{"formula": "Y4TeSe2S", "sg": "P2/m", "xc": "r2SCAN meta-GGA", "electrons per atom (filled shells, Y 4d)": 2.2, "electrons per atom (filled shells, Te 5s)": 1.6, "band centre from the Fermi level (filled shells, Te 5s) [eV]": -12.99, "electrons per atom (filled shells, Te 5p)": 4.5, "band centre from the Fermi level (filled shells, Te 5p) [eV]": -4.55, "electrons per atom (filled shells, Se 4p)": 4.6}
{"formula": "Ir2Zn3Ga", "sg": "C2/c", "xc": "r2SCAN meta-GGA", "mean Bader basin volume (Ir) [Å³]": 20.8, "mean Bader basin volume (Zn) [Å³]": 14.1, "mean Bader basin volume (Ga) [Å³]": 14.2}
{"formula": "Sr2RhAu3Ge4", "sg": "P-4m2", "xc": "r2SCAN meta-GGA", "interband ε2 (0.5 eV)": 45, "interband ε2 (0.75 eV)": 41, "interband ε2 (1 eV)": 34, "interband ε2 (1.25 eV)": 27, "interband ε2 (1.5 eV)": 17, "interband ε2 (2 eV)": 10}
{"formula": "CaPuO2I", "sg": "P2_1/m", "xc": "r2SCAN meta-GGA", "sizes of spin moments (with spin-orbit coupling, Pu) [μB]": 4.00}
{"formula": "AgC2N2H4S", "sg": "P-1", "xc": "r²SCAN+rVV10", "elastic constant (C44) [GPa]": 6.1, "elastic constant (C55) [GPa]": 19.4, "elastic constant (C66) [GPa]": 6.8, "elastic constant (C14) [GPa]": -0.8, "elastic constant (C15) [GPa]": -17.7, "elastic constant (C16) [GPa]": -2.4}
{"formula": "BiHfNbO6", "sg": "P4_2nm", "xc": "r2SCAN meta-GGA", "elastic constant (C11) [GPa]": 232, "elastic constant (C12) [GPa]": 168, "elastic constant (C13) [GPa]": 128, "elastic constant (C33) [GPa]": 387, "elastic constant (C44) [GPa]": 62.5, "elastic constant (C66) [GPa]": 181}
{"formula": "Mg8AuZn2", "sg": "C2/m", "xc": "r2SCAN meta-GGA", "nearest neighbours (Mg–Au) [Å]": 2.74, "nearest neighbours (Mg–Zn) [Å]": 2.74}
{"formula": "Rh4CuZnGa2", "sg": "P4/mmm", "xc": "r2SCAN meta-GGA", "formation energy [eV/atom]": -0.5}
{"formula": "Ag2ZrTe3", "sg": "C2/m", "xc": "r²SCAN+rVV10", "elastic constant (C11) [GPa]": 83.4, "elastic constant (C12) [GPa]": 29.5, "elastic constant (C13) [GPa]": 19.8, "elastic constant (C22) [GPa]": 73.0, "elastic constant (C23) [GPa]": 30.1, "elastic constant (C33) [GPa]": 64.9}
{"formula": "Y2PS", "sg": "P4/mmm", "xc": "r2SCAN meta-GGA", "nearest neighbours (Y–P) [Å]": 2.80, "nearest neighbours (Y–S) [Å]": 2.80}
{"formula": "TaW3Mo8", "sg": "Cmmm", "xc": "r2SCAN meta-GGA", "states at Fermi level with spin-orbit coupling [per eV per atom]": 0.45}
{"formula": "Ca3PdCu", "sg": "P2_1/m", "xc": "r2SCAN meta-GGA", "shear modulus [GPa]": 14.5, "Young's modulus [GPa]": 38.6, "Poisson ratio": 0.33, "density [g/cm³]": 3.71, "hydrostatic bulk modulus [GPa]": 36.1, "universal anisotropy index": 1.7}
{"formula": "La2(CN2)3", "sg": "R-3c", "xc": "r²SCAN shifted to the HSE06 gap", "onset of direct absorption at 1 per μm [eV]": 5.07, "calculated onset above band gap [eV]": 0.12, "onset of direct absorption at 10 per μm [eV]": 5.17, "direct absorption at 589 nm [per μm]": 0.00, "efficiency of an ideal solar cell 0.5 μm thick by direct absorption [%]": 0.0}
{"formula": "C11H9N3O2S", "sg": "P21", "xc": "r²SCAN+rVV10", "elastic constant (C46) [GPa]": 2.3}
{"formula": "CsK2TlI4", "sg": "P2/m", "xc": "r²SCAN+rVV10", "nearest neighbours (K–I) [Å]": 3.45, "nearest neighbours (Tl–I) [Å]": 3.58, "nearest neighbours (Cs–I) [Å]": 3.71}
{"formula": "Sc4Mg3Au", "sg": "P4/mmm", "xc": "r2SCAN meta-GGA", "shear modulus [GPa]": 33.8, "Young's modulus [GPa]": 85.8, "Poisson ratio": 0.27, "density [g/cm³]": 4.23, "hydrostatic bulk modulus [GPa]": 60.8, "universal anisotropy index": 2.2}